Task: estimate the PBE+D3(BJ) result for Nb2SeS3Br4 [#8].
Answer: theoretical energy gap 1.10 eV